Computed values

An isolated sheet of ZrTiSe₄ [C2/m] (2 monolayers) was studied in rVV10, where its work function φ equals 5.5 eV. A silver atom occupying an iridium lattice site (AgIr) in Mg₂Ir₂Si [C2/m] (1 in every 12 substituted) was studied in OFR2, where its density of electronic states g(E) within roughly 0.4 eV on either side of the Fermi level equals 0.370 states/eV per atom. Within WC, Cu₁₂AlGe₃ [Im3̄m] (remark: doubtful: it includes the strain energy of another functional's geometry) is found to have an energy relative to the composition-weighted average of Cu₃Ge and Cu₃Al in their Pm3̄m forms of 3.280 meV per atom. Within r2SCAN+SOC, neutral rhodium on the iridium site (RhIr) in NbIr₂Rh [P4/mmm] (32-atom supercell, referenced to the pure elements) is found to have a formation energy of 0.1 eV. Within DFT-HSE06, a chlorine atom occupying a sulfur lattice site (ClS) in Pt₂AgS₄ [I4₁/amd] (1 in every 16 substituted) is found to have a density of electronic states g(E) within roughly 0.4 eV on either side of the Fermi level of 0.162 states/eV per atom. Within PET-MAD-S 1.6 (machine-learned potential), RbYTl₂I₆ [R3] is found to have an average volume per atom of 49 Å^3/atom. Neutral phosphorus on the arsenic site (PAs) (site 1 of 3) in Al₆PAs₃Sb₂ [Pm] (24-atom supercell, referenced to the pure elements) was studied in LAK (remark: doubtful: it includes the strain energy of another functional's geometry), where its formation energy equals -0.3 eV. A neutral Te vacancy (site 7 of 7) in TiMo3STe7 [Pm] (24-atom cell, from the pure elements) was studied in DFT-r2SCAN (remark: doubtful: it includes the strain energy of another functional's geometry), where its formation energy equals 2.8 eV.